DFT results

1. Co2Ni2Pd [#166], (10-11) face, 6.6 Å thick: DFT (r2SCAN) magnetic moment 1.1 Bohr magnetons per atom
2. lithium orthotantalate (Li3TaO4) [#12], (010) face, 6.1 Å thick: hybrid DFT (HSE06) mean nearest-neighbour distance 1.902 Å, distance between the top and bottom atomic planes of the slab 5.178 Å, min. internuclear distance 1.816 Å
3. InN8ScY6 [#10]: vdW-DF3-opt2 theoretical largest spacing between adjacent energy levels near the Fermi level 0.487 eV, theoretical energy gap between occupied and unoccupied states 0.487 eV
4. Pd8Te [#139]: PET-MAD-S 1.6 (machine-learned potential) volume per atom 16 Å^3/atom
5. AsCaZn [#12], (010) face, 4.2 Å thick: r2SCAN+rVV10 E_vac − E_VBM 3.1 eV
6. scheelite-type YVO4 [I41/a], Fe substituting for V, 1 in 4: WC M_tot per cell 3.001 Bohr magnetons, maximum spin magnetic moment on a single atom 2.081 Bohr magnetons
7. Ni2CoCu5Al8 [Amm2]: DFT (r2SCAN) E_form -0.4 eV/atom
8. MoN3Sr [#1], Ta dopant on a Mo site (Ta_Mo) (site 1 of 2), site fraction 1/6: optB88-vdW M_tot per cell 1 Bohr magnetons, maximum spin magnetic moment on a single atom 0.241 Bohr magnetons
9. M-type gadolinium tantalate [#15]: r2SCAN-L maximum spin magnetic moment on a single atom 6.746 Bohr magnetons
10. Co6Hf2Si6Zr [#12]: AM05 average DOS within approximately ±0.4 eV of the Fermi level 0.575 states/eV per atom
11. Sn2Si9C [P3m1], neutral Sn vacancy (next to 4 Si), 36-atom cell, from the pure elements: OFR2 (remark: doubtful: it includes the strain energy of another functional's geometry) formation enthalpy 1.3 eV
12. NbVSi [Pnma]: DFT (r2SCAN) theoretical E_gap 0.0 eV